First-principles data

4H-SiC (P63mc), vanadium (V, which isn't a vacancy) on Si's site next to interstitial C, 4H polytype, charge 0, spin 1/2, on the quasi-cubic site of Si, about Cs symmetry, nucleus: V with 5 C at 1.87 to 2.04 Å, part of the defect and with the most spin; HSE (remark: not checked against measurements); quadrupole coupling eQVzz/h of ⁵¹V: 7.89 MHz; field-gradient asymmetry η: 0.07
tetragonal SrTiO3 (I4/mcm), vanadium (V, which isn't a vacancy) on Ti's site, charge 0, spin 1/2, about C1 symmetry, nucleus: V with 6 O at 1.75 to 2.02 Å, part of the defect and with the most spin; DD-PBE0 on HSE06 geometries (remark: not checked against measurements; some of the distortion may be the host's own); quadrupole coupling eQVzz/h of ⁵¹V: -4.96 MHz
diamond-cubic Ge, vanadium in an interstitial position, at the measured lattice, charge +2, spin 3/2, about Td symmetry, nucleus: V with 10 Ge at 2.58 to 2.86 Å, part of the defect and with the most spin; DD-PBE0 on HSE06 geometries (remark: not checked against measurements); quadrupole coupling eQVzz/h of ⁵¹V: 0.00 MHz
α-Al₂O₃ (R3̄c), vanadium substituting for aluminum, charge +1, spin 1/2, about C1 symmetry, nucleus: V with 6 O at 1.80 to 2.00 Å, part of the defect and with the most spin; HSE (remark: not checked against measurements); quadrupole coupling eQVzz/h of ⁵¹V: -9.05 MHz; field-gradient asymmetry η: 0.17
cubic MgO (Fm3̄m), vanadium substituting for magnesium, charge +1, spin 1, about D4h symmetry, nucleus: V with 6 O at 2.02 to 2.08 Å, part of the defect and with the most spin; PBEsol on HSE06 geometries (remark: not checked against measurements); quadrupole coupling eQVzz/h of ⁵¹V: 7.56 MHz
diamond cubic Si (Fd3̄m), complex of vanadium in an interstitial position and substitutional gold, charge +1, spin 1/2, about C2v symmetry, nucleus: V with 9 Si at 2.43 to 2.77 Å and 1 Au at 2.75 Å, part of the defect and with the most spin; DD-PBE0 on HSE06 geometries (remark: not checked against measurements; the ground state is unsure; may be spin-contaminated); quadrupole coupling eQVzz/h of ⁵¹V: 3.63 MHz